1. In5Ga3Se8 (P3m1): LDA (remark: doubtful: the gap is so narrow that the bands may be inverted) conduction-band effective mass 0.07 m_e
2. Li3PSe4 (lithium tetraselenophosphate) (Pmn2_1, no. 31), -0.8% biaxial strain in the (010) plane: rMS-RPBEl (remark: doubtful) conduction-band effective mass 0.70 m_e
3. O6PbSrTe (P312, no. 149): LDA conduction-band effective mass 0.40 m_e
4. C4H8N3O4As (P1, no. 1), at 0.5 GPa: rVV10 (remark: doubtful) conduction-band effective mass 4.43 m_e